First-principles data

Formula, Space group, Case, lab value, Method, Remark, Result
PbTl2Br4, C2/m, -3.6% strain applied along the [100] axis, -, DFT (r2SCAN), -, hole mass (harmonic mean over directions) 0.445 m_e
AlWO4, C2/m, "ε_biax = +2.4% in the (001) plane, all other strains zero", -, GLLB-SC, doubtful, hole mass (harmonic mean over directions) 8.839 m_e
C6H8N2O2, P21/c, "+2.4% biaxial strain in the (001) plane, other dimensions held", -, r2SCAN+D3(BJ), -, hole mass (harmonic mean over directions) 3.114 m_e
GaYO3, Pm-3m, using the LaGaO3 cell parameters, -, DFT (r2SCAN), -, hole mass (harmonic mean over directions) 0.821 m_e
ordered Mg0.5Cd0.5Se, Amm2, -, -, r2SCAN+D3(BJ), -, hole mass (harmonic mean over directions) 0.784 m_e
Sr2TiPtO6, I4/m, -, -, WC, doubtful, hole mass (harmonic mean over directions) 1.812 m_e
C8H5ClN4, P-1, -, -, PBEsol+D3(BJ), -, hole mass (harmonic mean over directions) 2.055 m_e
Cu2SrSiS4, P-42c, -, -, GLLB-SC, doubtful, hole mass (harmonic mean over directions) 1.956 m_e
8H-silicon carbide, -, -, "SiC (6H, P63mc): hole mass 1 m_e (single overall value)", TASK, -, hole mass (harmonic mean over directions) 0.576 m_e
CrFrSe2, R-3m, -, -, DFT-PBEsol, -, hole mass (harmonic mean over directions) 0.955 m_e; shear modulus (Hill average) 28.78 GPa; Young's modulus (Hill average) 72.08 GPa; elastic constant C11 89.99 GPa; elastic constant C12 25.17 GPa; elastic constant C13 28.65 GPa
bismuth niobate (BiNbO4), Cmc21, "biaxial ε_∥ = +0.75%, (001) plane", -, DFT-PBEsol, -, "hole mass (harmonic mean over directions) 1.399 m_e; energy relative to the unstrained cell 0.932 meV/atom; mean in-plane stress, positive in tension 1.778 GPa"
InLiNaSbS4, P2/m, -, -, DFT (r2SCAN), -, hole mass (harmonic mean over directions) 0.609 m_e
C10H8BrAs3O2, P21/m, -, -, r2SCAN+D3(BJ), -, hole mass (harmonic mean over directions) 1.384 m_e
zirconium molybdate (ZrMo2O8), C2/m, -0.8% strain applied along the [001] axis, -, rev-vdW-DF2, -, "hole mass (harmonic mean over directions) 2.316 m_e; energy relative to the unstrained cell 0.195 meV/atom; uniaxial stress, positive in tension -0.086 GPa"
ordered W0.5Mo0.5O3, -, two-dimensional structure, -, LDA+SOC, -, hole mass (harmonic mean over directions) 1.196 m_e
ZrSnPt2S8, C2/m, on the lattice of TiSnPt2S8, -, DFT-PBEsol, -, hole mass (harmonic mean over directions) 0.679 m_e